Simulation summary

According to transition-state theory on rev-vdW-DF2//r2SCAN+rVV10, MoOCl4 adsorbed on a full inhibitor layer of trimethoxy(propyl)silane (bound by Si(nPr)(OMe)3 + H* → SiC5H13O2* + CH4O; 2.8 per nm²), less one molecule per cell, on amorphous SiO2 surface bearing 4.1 OH groups per nm² (1.45 nm² cell, gas at 10 Pa) (remark: not checked against measurements; one patch of a glass that a learned potential made; the slab has a lower form; with estimated vibrations) has a base-10 logarithm of the equilibrium fractional coverage of the intact adsorbate at 400 °C, without reactions of -7.1.
At the transition-state theory on r2SCAN+rVV10 level, tricarbonyl(cycloheptatriene)molybdenum adsorbed on a full inhibitor layer of 3-hexyne (bound by hexyne → C6H9* + ½ H2; 3.3 per nm²), less one molecule per cell, on clean (110) surface of molybdenum (1.54 nm² cell, gas at 10 Pa) (remark: not checked against measurements; with estimated vibrations) shows a base-10 logarithm of the equilibrium fractional coverage of the intact adsorbate at 250 °C, without reactions of -9.8.
According to transition-state theory on optB88-vdW//r2SCAN+rVV10, HfI4 adsorbed on a full inhibitor layer of aniline (bound by aniline → C6H6N* + ½ H2; 2.0 per nm²) on clean (110) surface of tungsten (1.48 nm² cell, gas at 10 Pa) (remark: not checked against measurements; the inhibitors move aside, over an unknown barrier; with estimated vibrations) has a base-10 logarithm of the equilibrium fractional coverage of the intact adsorbate at 250 °C, without reactions of 0.0.
According to transition-state theory on rev-vdW-DF2//r2SCAN+rVV10, tricarbonyl(1,3-cyclohexadiene)ruthenium adsorbed on a full inhibitor layer of acetylacetone (enol) (bound by Hacac → C5H7O2* + ½ H2; 2.5 per nm²) on clean (0001) surface of ruthenium (1.57 nm² cell, gas at 10 Pa) (remark: not checked against measurements; with estimated vibrations) has a base-10 logarithm of the equilibrium fractional coverage of the intact adsorbate at 250 °C, without reactions of -8.5.
According to transition-state theory on ωB97M-V//r2SCAN+rVV10, MoO2Cl2 adsorbed on a full inhibitor layer of aniline (bound by aniline → aniline*; 0.9 per nm²) on amorphous Al2O3 surface with 7.2 F atoms per nm² (1.11 nm² cell, gas at 10 Pa) (remark: not checked against measurements; one patch of a glass that a learned potential made; the slab has a lower form; with estimated vibrations) has a base-10 logarithm of the equilibrium fractional coverage of the intact adsorbate at 400 °C, without reactions of -6.5.
According to transition-state theory on HSE06-D3(BJ)//r2SCAN+rVV10, (cyclopentadienyl)tris(dimethylamido)hafnium adsorbed on a full inhibitor layer of 1,3-dimethylimidazol-2-ylidene (bound by IMe + H* → C5H9N2*; 0.8 per nm²) on amorphous HfO2 surface bearing 6.7 OH groups per nm² (1.19 nm² cell, gas at 10 Pa) (remark: not checked against measurements; it binds more strongly between the inhibitors; one patch of a glass that a learned potential made; with estimated vibrations) has a base-10 logarithm of the equilibrium fractional coverage of the intact adsorbate at 250 °C, without reactions of -7.1.
According to transition-state theory on HSE06-D3(BJ)//r2SCAN+rVV10, (dimethylamino)trimethylsilane adsorbed on 4H-SiC(0001), with one OH on each top Si atom (0.98 nm² cell, gas at 10 Pa) (remark: not checked against measurements; on the hexagonally stacked one of this polytype's two terraces) has a base-10 logarithm of the equilibrium fractional coverage of the intact adsorbate at 250 °C, without reactions of -8.5.
According to transition-state theory on r2SCAN+rVV10, H2 adsorbed on a full inhibitor layer of methanethiol (bound by MeSH → CH3S* + ½ H2; 6.1 per nm²) on clean (111) surface of copper (1.48 nm² cell, gas at 10 Pa) (remark: this method missed its lab check on layers' densities and losses) has a base-10 logarithm of the equilibrium fractional coverage of the intact adsorbate at 250 °C, without reactions of -7.9.
According to transition-state theory on HSE06-D3(BJ)//r2SCAN+rVV10, (cyclopentadienyl)tris(dimethylamido)hafnium adsorbed on a full inhibitor layer of acetylacetone (enol) (bound by Hacac + NH2* → C5H7O2* + NH3; 3.4 per nm²) on non-crystalline Si3N4 with 4.3 surface NH2 and 4.3 surface NH per square nanometer (1.16 nm² cell, gas at 10 Pa) (remark: not checked against measurements; one patch of a glass that a learned potential made; the slab has a lower form; with estimated vibrations) has a base-10 logarithm of the equilibrium fractional coverage of the intact adsorbate at 250 °C, without reactions of -11.5.
According to transition-state theory on optB88-vdW//r2SCAN+rVV10, Mo(CO)6 adsorbed on hydroxylated monoclinic ZrO2 (-111) surface with a bridging OH density of 4.5 nm⁻² (1.33 nm² cell, gas at 10 Pa) (remark: not checked against measurements) has a base-10 logarithm of the equilibrium fractional coverage of the intact adsorbate at 250 °C, without reactions of -6.9.
According to transition-state theory on rev-vdW-DF2//r2SCAN+rVV10, MoOCl4 adsorbed on TiN(100) (clean surface) (1.16 nm² cell, gas at 10 Pa) (remark: not checked against measurements; the adsorbed molecule has a nearly broken bond) has a base-10 logarithm of the equilibrium fractional coverage of the intact adsorbate at 250 °C, without reactions of 0.0.
At the transition-state theory on optB88-vdW//r2SCAN+rVV10 level, 3-hexyne adsorbed on pristine C54-TiSi2(001) (1.57 nm² cell, gas at 10 Pa) (remark: not checked against measurements; the adsorbed molecule has a nearly broken bond; the slab has a lower form) shows a base-10 logarithm of the equilibrium fractional coverage of the intact adsorbate at 250 °C, without reactions of 0.0.
At the transition-state theory on rev-vdW-DF2//r2SCAN+rVV10 level, tricarbonyl(1,3-cyclohexadiene)ruthenium adsorbed on Cu2O(100) with 5.6 bridging OH per nm² (a model of copper's native oxide) (1.43 nm² cell, gas at 10 Pa) (remark: not checked against measurements) shows a base-10 logarithm of the equilibrium fractional coverage of the intact adsorbate at 250 °C, without reactions of -8.9.